First-principles data

At the ωB97X-D3(BJ) level, gaseous SnCl3(NEtMe)⁺ (doublet, cation of: trichloro(ethylmethylamido)tin) (remark: the ion is at best metastable) shows a distance from the tin centre to a ligand chlorine atom of 2.253 Å, a tin–nitrogen distance of 2.130 Å, a Cl-Sn-Cl bond angle (min.) of 114 degrees, a largest angle subtended at Sn by two Cl atoms of 116 degrees, a smallest angle subtended at tin by its chlorine and nitrogen neighbours of 103 degrees and a largest Cl–Sn–N bond angle of 104 degrees.

At the ωB97X-D3(BJ) level, the transition state of the gas-phase silylation SnCl2 + SiH4 → Sn(SiH3)Cl + HCl (singlet path) shows a length of the Sn-Cl bond being cleaved of 2.69 Å, a breaking-bond Sn-Cl MBO of 0.49, a length of the H-Si bond being cleaved of 1.95 Å, a breaking-bond H-Si MBO of 0.27, a length of the developing tin–silicon bond of 2.75 Å and a Mayer bond index for the forming Sn-Si bond of 0.65.